DFT results

MgCd2O3 (Cc) | r²SCAN+rVV10 | mean atomic volume 14.5 A^3/atom
CdTe3Zn2 (Imm2, no. 44) | r²SCAN+D4 | mean atomic volume 30.2 A^3/atom
Ag2AsBiCu4Se8 (Amm2, no. 38) | HSE06 | mean atomic volume 24.1 A^3/atom
GeTi2 (P63/mmc, no. 194) | PBEsol | mean atomic volume 15.2 A^3/atom